Calculated properties

TiNb3CN3 (R3m), (11-20) surface, 7.7 Å film by GGA-PBEsol -> average nearest-neighbour interatomic distance 2.050 angstrom, vertical distance between the film's topmost and bottommost nuclei 6.491 angstrom, shortest interatomic distance 1.937 angstrom
Mg5Ag4Zn (P4/mmm), (110) surface, 9.4 Å film by r²SCAN -> average nearest-neighbour interatomic distance 2.817 angstrom, vertical distance between the film's topmost and bottommost nuclei 7.490 angstrom, shortest interatomic distance 2.779 angstrom